Simulation summary

Crystal  Symmetry  Theory  Result
Al3GaP2N2  Cmc21  PBE  P–neighbour distance averaged over the 4 closest atoms 2.343 Å
Ga7As3PSb3  P1  PBE  P–neighbour distance averaged over the 4 closest atoms 2.421 Å
monoclinic Zn6Eu3As4P2  C2/m  PBEsol  P–neighbour distance averaged over the 4 closest atoms 2.439 Å; As–neighbour distance averaged over the 4 closest atoms 2.522 Å
In3Ga2Al3PN7  Cm  PBEsol  P–neighbour distance averaged over the 4 closest atoms 2.290 Å; N–neighbour distance averaged over the 4 closest atoms 2.039 Å
BaMoAsPO8  Cm  PBEsol  P–neighbour distance averaged over the 4 closest atoms 1.550 Å; As–neighbour distance averaged over the 4 closest atoms 1.715 Å
monoclinic AlGa2In2As2P3  Cm  PBEsol  P–neighbour distance averaged over the 4 closest atoms 2.437 Å; As–neighbour distance averaged over the 4 closest atoms 2.525 Å
monoclinic AlGa4P3Sb2  Cm  PBE  P–neighbour distance averaged over the 4 closest atoms 2.421 Å
monoclinic Be2Si2As3P  Pm  PBEsol  P–neighbour distance averaged over the 4 closest atoms 2.313 Å; As–neighbour distance averaged over the 4 closest atoms 2.281 Å